Calculated properties

- LiMgMnIn13GaAs16 in C2, (110) surface: r²SCAN+rVV10 surface energy σ 0.7 J/m²
- hexagonal WSi2P2 in P63/mmc, #194, (0001) facet: r²SCAN (remark: may be polar) surface energy σ 1.6 J/m²
- orthorhombic Co4Ni5Al in Cmmm, #65, (001) facet: r²SCAN surface energy σ 2.5 J/m²
- monoclinic MgCdSb4SiBr8 in Cm, #8, (001) facet: r²SCAN+rVV10 surface energy σ 0.1 J/m²
- monoclinic Ga3BN4 in Cm, #8, (31-3) facet: r²SCAN surface energy σ 1.4 J/m²
- rhombohedral AgNb2Se4 in R-3m, #166, (0001) facet: r²SCAN+rVV10 surface energy σ 0.2 J/m²
- Li3In17N18 in Pm, (110) surface: r²SCAN surface energy σ 1.5 J/m²
- YAgO2 in R-3m, (10-17) surface: r²SCAN (remark: perhaps lowered by a distortion) surface energy σ 1.0 J/m²